First-principles data

3C-GaP, substitutional Si impurity at the P site, charge 0, spin 1/2, about Cs symmetry, nucleus: P with 4 Ga at 2.36 to 2.37 Å, 3.88 Å from the atom with the most spin, mean of 2 alike | HSE06 hybrid DFT (remark: probably depends on the cell's size; sensitive to the k-mesh; the isotropic part lacks core polarization) | smallest-magnitude principal value of the ³¹P hyperfine tensor -2.97 MHz | intermediate-magnitude principal value of the ³¹P hyperfine tensor -4.82 MHz | largest-magnitude eigenvalue of A(³¹P) 60.2 MHz